{"compound": "19H-SiC", "system": "+2.4% biaxial strain in the (0001) plane", "experimental value": "unstrained SiC (phase not stated): electron mass 0.6 m_e", "method": "r2SCAN", "electron band mass [m_0]": 0.39}
{"compound": "indium scandium fluoride (InSc2F9)", "space_group": "Cmmm, No. 65", "method": "PBE", "electron band mass [m_0]": 1.11}
{"compound": "potassium lanthanum zirconium oxide (KLaZr2O6)", "space_group": "P4/mmm, No. 123", "method": "PBEsol", "electron band mass [m_0]": 0.56}
{"compound": "K2LiSbI6", "space_group": "Fm-3m, No. 225", "method": "PBEsol", "electron band mass [m_0]": 0.33}
{"compound": "iron aluminum oxide (Fe3AlO6)", "space_group": "R3, No. 146", "method": "PBE", "remark": "doubtful", "electron band mass [m_0]": 3.78}
{"compound": "WMoS2Se2", "space_group": "P-6m2", "method": "PBE", "electron band mass [m_0]": 0.51}
{"compound": "Bi2InSbS6", "system": "two-dimensional (2D) nanosheet", "method": "r2SCAN+D3(BJ)", "electron band mass [m_0]": 0.22}
{"compound": "ordered GaP0.5As0.5", "space_group": "Pmn21, No. 31", "system": "+2% biaxial strain in the (001) plane, other dimensions held", "method": "r2SCAN", "electron band mass [m_0]": 0.07}
{"compound": "aluminum tantalum vanadium oxide (Al2TaVO8)", "space_group": "P2, No. 3", "method": "PBE", "electron band mass [m_0]": 2.93}
{"compound": "gallium aluminum nitride (Ga5AlN6)", "space_group": "P31m, No. 157", "method": "PBEsol", "electron band mass [m_0]": 0.20}
{"compound": "MoWS4", "system": "sheet, +4.5% uniaxial strain in its plane, at right angles to a shortest lattice vector", "method": "RPBE", "electron band mass [m_0]": 0.36}
{"compound": "w-BN", "space_group": "P63mc", "system": "-1.6% biaxial strain in the (11-20) plane", "method": "PBE", "electron band mass [m_0]": 0.41}
{"compound": "ordered Si0.625Ge0.375", "space_group": "P-43m, No. 215", "method": "PBE", "electron band mass [m_0]": 0.33}
{"compound": "ordered Al0.5Ga0.5N", "space_group": "R-3m, No. 166", "method": "PBE", "electron band mass [m_0]": 0.32}
{"compound": "potassium sodium gallium arsenide (K2NaGaAs2)", "space_group": "Ibam, No. 72", "system": "-3% biaxial strain in the (001) plane", "method": "SCAN", "remark": "doubtful", "electron band mass [m_0]": 0.16}
{"compound": "manganese zinc sulfide (MnZnS2)", "space_group": "Cm, No. 8", "method": "PBEsol", "remark": "doubtful", "electron band mass [m_0]": 2.01}
{"compound": "calcium tin iodide (Ca3SnI8)", "space_group": "P3m1, No. 156", "system": "+0.5% biaxial strain in the (0001) plane", "method": "LDA", "electron band mass [m_0]": 0.37}
{"compound": "gallium aluminum nitride (Ga2AlN3)", "space_group": "P3m1, No. 156", "system": "+2.4% uniaxial strain along [11-20]", "method": "LDA", "electron band mass [m_0]": 0.23}
{"compound": "In2Al5PAs6", "space_group": "Cm, No. 8", "system": "+3.6% shear strain between [100] and [010]", "method": "PBE", "electron band mass [m_0]": 0.08}
{"compound": "GeZrO3", "space_group": "I4/m, No. 87", "method": "rev-vdW-DF2", "electron band mass [m_0]": 0.46}
{"compound": "W3MoS2Se6", "space_group": "P3m1, No. 156", "system": "+1.2% uniaxial strain along [11-20]", "method": "PBE+D3(BJ)", "remark": "doubtful", "electron band mass [m_0]": 0.54}
{"compound": "ordered In0.5Ga0.5N", "space_group": "P3m1, No. 156", "system": "-1% uniaxial strain along [0001]", "method": "PBEsol", "remark": "doubtful: the gap is so narrow that the bands may be inverted", "electron band mass [m_0]": 0.05}
{"compound": "beta-Li2SO4", "space_group": "P21/c", "method": "r2SCAN+D3(BJ)", "electron band mass [m_0]": 0.63}
{"compound": "magnesium cadmium zinc oxide (MgCdZnO3)", "space_group": "Cm, No. 8", "system": "+1.5% biaxial strain in the (001) plane", "method": "LDA", "electron band mass [m_0]": 0.16}